Simulation summary

formula  symmetry  functional  colour CIELAB (L*)  colour CIELAB (a*)  colour CIELAB (b*)  colour CIELAB (C*)
tungsten iron boride WFeB4  #187  r2SCAN meta-GGA  75  2  1  3
Mg-In-Sn compound Mg5In8Sn  #82  r2SCAN meta-GGA  91  1  -1  1
Pd-Cu-Ag compound Pd3Cu2Ag  #123  r2SCAN meta-GGA  81  0.00  6  6
LaMgAl  P63mc  r2SCAN meta-GGA  81  -7  0.00  7
Mg-Pd-Au compound Mg5PdAu6  #71  r2SCAN meta-GGA  90  -1  1  2
La4Sb2AsTe  #10  r2SCAN+rVV10  65  -1  -1  2
Hf-Zr-Mn compound Hf2ZrMn  #123  r2SCAN meta-GGA  77  5  1  5
CaLa2Ir2  P4/mbm  r2SCAN meta-GGA  78  2  -3  3